Computed values

GeMo2Pd2Si in Pmc21 by DFT-PBEsol -> elastic Debye temperature 378.4 K
BiCa4ClS2 in I4/mmm by DFT (r2SCAN) -> elastic Debye temperature 318.6 K
AgCrRh2 in P4/mmm by DFT-PBEsol -> elastic Debye temperature 388.3 K
CsNaMg2P2 in P4mm by DFT-PBEsol -> elastic Debye temperature 244.9 K
O4PbPt in P2/m by DFT (r2SCAN) -> elastic Debye temperature 367.1 K
AuNiS2 in P63/mmc by PET-OMat-S (machine-learned potential) -> elastic Debye temperature 242.3 K
Cd5HgSSe5 in P3m1 by DFT-PBEsol -> elastic Debye temperature 175.8 K
AgCrTe4 in P2/m by MACE-MPA-0 (machine-learned potential) -> elastic Debye temperature 157.2 K
MnNiY in Pmma by DFT-PBEsol -> elastic Debye temperature 319.1 K
C4Hf5P in Immm by DFT-PBEsol -> elastic Debye temperature 512.4 K
BLiMgN2 in I-4m2 by DFT (LDA) -> elastic Debye temperature 477.3 K
As2AuCs5 in R-3m by DFT-PBEsol -> elastic Debye temperature 109.5 K
CdMg2S5Zn2 in I-4m2 by WC -> elastic Debye temperature 299.2 K
AsBa4O8Y in Cmmm by DFT-PBEsol -> elastic Debye temperature 377.9 K
BaGa2InZn in Imm2 by DFT-PBEsol -> elastic Debye temperature 251.3 K
Au3In3Ni4 in P2/m by DFT-PBEsol -> elastic Debye temperature 237.7 K